{"compound": "monoclinic La₂TaNbO₈", "space_group": "Cm", "method": "GGA-PBEsol", "formation energy referenced to the Cmc21 phases of LaTaO₄ and LaNbO₄ [meV per atom]": 0.421}